Computed values

Crystal; Symmetry; System; Method; Result; observed
MnMoO₄·H₂O; C2/c, #15; -; r2SCAN+U+rVV10; "mass density 3.52 g/cm3; signed distance to the hull of all other phases (positive above) 40 meV atom⁻¹"; -
InSeI (indium selenoiodide); R3m, #160; -; DFT-HSE06; theoretical lowest direct bandgap 1.07 eV; -
La₂MnScO₆; P2₁/c, #14; -; DFT-PBE; "mass density 6.05 g/cm3; signed distance to the hull of all other phases (positive above) 36 meV atom⁻¹; cohesive energy of the solid 6.55 eV per atom"; -
K2Sr2W3O12; C222; -; DFT-r2SCAN; average volume per atom 19.6 Å^3/atom; -
BaPdP₂; I4/mmm, #139; treated as non-magnetic; DFT-r2SCAN; "mass density 5.28 g/cm3; cohesive energy of the solid 4.04 eV per atom; density of states at the Fermi energy 0.06 per eV per atom"; -
Ba₃Sn₂O₅(OH)₄; C2/m, #12; -; r2SCAN+rVV10; "mass density 6.19 g/cm3; signed distance to the hull of all other phases (positive above) 36 meV atom⁻¹; cohesive energy of the solid 4.82 eV per atom"; -
NdThGeP; I4₁md, #109; -; DFT-r2SCAN; formation enthalpy -1.36 eV per atom; -
Fe2AsS3; P21; -; DFT-r2SCAN; "mass density 5.53 g/cm3; signed distance to the hull of all other phases (positive above) 103 meV atom⁻¹; cohesive energy of the solid 3.86 eV per atom"; -
Ag₂AuCl₄; Cmmm, #65; -; r2SCAN+rVV10; formation enthalpy -0.55 eV per atom; -
Zn₂P₂Se₆ (zinc phosphorus triselenide); R-3, #148; -; HSEsol; "theoretical lowest direct bandgap 2.51 eV; mass density 4.79 g/cm3; signed distance to the hull of all other phases (positive above) -17 meV atom⁻¹"; -
La₁₂Mg₃Ni₂; I4/mmm, #139; -; DFT-r2SCAN; formation enthalpy -0.07 eV per atom; -
Be₇Se₂Br₁₀; C222, #21; -; DFT-PBE; "mass density 3.82 g/cm3; signed distance to the hull of all other phases (positive above) 58 meV atom⁻¹; cohesive energy of the solid 3.31 eV per atom"; -
Li₃YBr₆ (lithium yttrium bromide); C2/m, #12; -; DFT-HSE06; theoretical energy gap 5.24 eV; -
Zr6NiGa2; P-62m; -; DFT-r2SCAN; "largest site-resolved magnetic moment 0.05 Bohr magnetons; magnetization 0.05 T; absolute value of the spin polarization at EF 19 %; ferromagnetic stabilization energy relative to the lowest competing magnetic order 0.0 meV per magnetic atom"; -
beta-rubidium oxalate; -; -; r2SCAN+rVV10; "mass density 3.45 g/cm3; cohesive energy of the solid 5.26 eV per atom"; -
SrRe₂O₈ (strontium perrhenate); I4/m, #87; -; optB86b-vdW; mass density 4.34 g/cm3; SrRe2O8 (phase not stated): density 4.95 g/cm³
Fe₂GeO₅; I4₁/amd, #141; -; DFT-r2SCAN; "max. AM spin splitting 0.53 eV; average altermagnetic (AM) splitting of opposite-spin bands 0.104 eV; stabilization energy of the best altermagnetic state over the best non-altermagnetic state 2.1 meV per magnetic atom"; -
K₃Bi₂O₂F₅; Cmc2₁, #36; -; DFT-r2SCAN; "mass density 4.79 g/cm3; signed distance to the hull of all other phases (positive above) 57 meV atom⁻¹; cohesive energy of the solid 3.81 eV per atom"; -
Th(PO4)I; P21/c; -; r2SCAN+rVV10; net magnetization 0.00 Bohr magnetons per atom; -
RbLuO₂; R-3m, #166; -; DFT-PBE; "rigidity modulus 51 GPa; elastic modulus 128 GPa"; -
NaMnAsPO7; P1; -; r2SCAN+U; theoretical lowest direct bandgap 1.66 eV; -
LuCuS₂; P6₃mc, #186; -; DFT-r2SCAN; "mass density 6.48 g/cm3; signed distance to the hull of all other phases (positive above) -16 meV atom⁻¹; cohesive energy of the solid 5.09 eV per atom"; -
scheelite-type hafnium silicate; I4₁/a, #88; -; DFT-r2SCAN; "mass density 7.71 g/cm3; signed distance to the hull of all other phases (positive above) 71 meV atom⁻¹; cohesive energy of the solid 7.11 eV per atom"; density 7.76 g/cm³ (scheelite type)
MgNiO₃; R-3, #148; -; r2SCAN+U; theoretical lowest direct bandgap 1.94 eV; -
Fe2P-type hafnium oxide; -; compare: structure; RPBE against the same structure; E − E_ref (RPBE, ref: lower-energy structure in the trial report) 208 meV atom⁻¹; -
RbClF₂; I4/mcm, #140; -; r2SCAN+rVV10; formation enthalpy -1.84 eV per atom; -
TlTe (thallium monotelluride); R3m, #160; -; vdW-DF-cx; "theoretical difference between the minimum direct gap and the fundamental band gap of the freestanding monolayer 0.08 eV; isolated-layer ionization energy IE (work function if metallic) 5.52 eV; vacuum potential step across an isolated monolayer 0.00 eV; theoretical Eg(monolayer) − Eg(bulk) 0.74 eV; isolated-layer net areal moment density m/A 0 μB per nm²"; -
RbTlO₂; R-3m, #166; -; r2SCAN+rVV10; "rigidity modulus 32 GPa; elastic modulus 86 GPa"; -
Cs₂PtHg; Fm-3m, #225; -; r2SCAN+rVV10; average volume per atom 35.3 Å^3/atom; -
ordered BSe₀.₂S₀.₈; C2/m, #12; -; DFT-r2SCAN; formation enthalpy -0.42 eV per atom; -
gamma-Na₂UF₆; -; -; DFT-HSE06; theoretical lowest direct bandgap 3.63 eV; -
RbLiF2; C2/c; -; DD-r2SCANH with spin-orbit coupling; theoretical energy gap 12.37 eV; -